PET-OMAD-S (machine-learned potential) predicts that Heusler LiPd2Si has a Voigt–Reuss–Hill shear modulus of 34.46 GPa, a modulus of elasticity (Hill average) of 96.15 GPa, a single-crystal elastic constant C11 of 164.4 GPa, a single-crystal elastic constant C12 of 147.1 GPa, a single-crystal elastic constant C44 of 78.21 GPa and a Poisson's ratio from the Hill-averaged bulk and shear moduli of 0.395.